{"compound": "Lu2Hf2O7", "space_group": "Ama2", "method": "HSE06", "theoretical least direct gap [eV]": 5.32, "theoretical band gap with spin-orbit coupling [eV]": 5.29, "density [g/cm³]": 9.82, "energy above competing phases [meV/atom]": 52, "experimental value": "Lu2Hf2O7 (disordered fluorite, Fm-3m): density 9.4 g/cm³ (approximate value)"}
{"compound": "AlAsO3", "space_group": "Pnma", "method": "r2SCAN+rVV10", "shear modulus [GPa]": 112, "Young's modulus [GPa]": 278}
{"compound": "TbMg7", "space_group": "R-3m", "system": "no spin", "method": "PBE", "volume [Å³/atom]": 24}
{"compound": "Ba2BiH", "space_group": "P4/nmm", "method": "r2SCAN with spin-orbit coupling", "spin splitting at the valence edge in r2SCAN [meV]": 0.000, "Rashba coefficient of the valence edge in r2SCAN [eV Å]": 0.00, "spin splitting at the conduction edge in r2SCAN [meV]": 0.000, "Rashba coefficient of the conduction edge in r2SCAN [eV Å]": 0.00, "valley splitting of the valence edge in r2SCAN [meV]": 0.000}